Computed values

At the r2SCAN meta-GGA level, FLi (space group #225) (in tension along [100], other stresses relaxed) (remark: this method missed its lab check; in r2SCAN an instability sets in before the peak) shows a tensile σ_ideal (first true-stress peak) of 7.70 GPa and a ratio of theoretical strength to Young's modulus (σth/E) of 0.065. According to RPBE//r2SCAN+rVV10, the etch step (*O)3Si(CH3) + HF(g) + H2O(g) → (*O)2SiF(CH3) + *OH + H2O(g) (HF breaking the Si-O back bond, with H2O as the proton's relay) on α-cristobalite SiO2(101) with 4.9 Si-CH3 per nm² (1.63 nm² cell) (remark: r2SCAN+rVV10 missed its lab check on barriers; a better way to the gas may need less) has an overall activation barrier including desorption (largest uphill energy difference from any state to a later one) of 1.53 eV. At the HSE06 hybrid DFT level, Re on Ga's site in β-Ga2O3 (space group C2/m) (on the Ga site with 4 O neighbours at a mean 1.84 Å, net spin 0 μB at charge +4 and 1 μB at charge +3, in a metastable form at charge +3) (remark: one vibration describes it poorly; from an extrapolated curve; such barriers missed their lab check, and real ones can be far lower) shows an electron capture barrier Eb (classical, CCD, initial charge state q = +4) of 1.22 eV. At the r2SCAN+rVV10 level, a (111)-oriented rock-salt MgO/ZnO superlattice (2 and 2 cation planes in turn, stress-free, space group R-3m, pseudocubic axes a ≤ b ≤ c) (remark: not checked against measurements) shows a unit-cell dimension a of 4.224 Å, a b lattice parameter of 4.224 Å, a c-axis length of 4.224 Å and a formula unit volume Vfu of 18.84 Å3. According to HSE06 on r2SCAN geometries, an O atom (bonded to 1 In and 2 Ga; 2.32 Å from the defect) at interstitial H (charge -1; as a hydroxyl; nearest metals Ga at 2.4 Å, Ga at 2.6 Å, In at 2.6 Å, Ga at 2.7 Å and In at 3.0 Å) in amorphous In-Ga mixed oxide with a molar In-to-Ga ratio of 1:2 (remark: such values missed their lab check; a learned potential made the glass; metals trap two of the electrons, and in HSE06 such forms are almost never as stable as charge +1) has an electric quadrupole coupling constant C_Q of the O-17 nucleus of 5.27 MHz. According to r2SCAN+rVV10 on rescaled rev-vdW-DF2 geometries, a single Ag-for-Si substitution in the top atomic plane of the Mo/Si-terminated tetragonal MoSi2(110) slab (remark: the same calculation in rev-vdW-DF2 missed its lab check on pure metals) has a substitution energy of Ag for Si relative to bulk Ag and bulk Si of 0.77 eV. At the HSE06-D3(BJ)//r2SCAN+rVV10 level, the etch step (*Si)(*SiH)2SiH + H2O2(g) → (*Si)(*SiH)SiH(OH) + *SiH(OH) (H2O2 breaking the Si-Si chain bond) on H-terminated Si(110) (one H per surface Si atom) (1.25 nm² cell) (remark: not checked against measurements) shows a ΔE (separated reactants → product) of -3.93 eV. According to r2SCAN meta-GGA, C substituting for N at an undissociated basal screw dislocation in AlN (space group #186) (Burgers vector 1/3⟨11-20⟩, line along ⟨11-20⟩, core structure: shuffle set, in the middle of a six-membered ring, one defect per 12.4 Å of line) has a nearest-neighbor distance of C at the dislocation core, charge state -1 of 1.94 Å, a Löwdin charge on C at the dislocation core in charge state -1 of -1.12 e, a distance r from the core center, most stable site, charge state -1 of 1.4 Å and an excess Voronoi volume of its most stable site in the clean dislocation core, for charge state -1 of 4.6 %.